Computed values

Task: estimate the PBEsol on r²SCAN+rVV10 geometries result for perovskite BaTiO3 ((001) film clamped to the lattice of LaNiO3, space group P4mm, pseudocubic axes a ≤ b) (remark: not checked against measurements).
Answer: a-axis Born effective charge averaged over the Ba atoms 2.75 e, average Born effective charge of Ba along the b axis 2.75 e, average Born effective charge of Ba along the c axis 3.00 e, a-axis Born effective charge averaged over the Ti atoms 6.72 e, average Born effective charge of Ti along the b axis 6.72 e and average Born effective charge of Ti along the c axis 4.14 e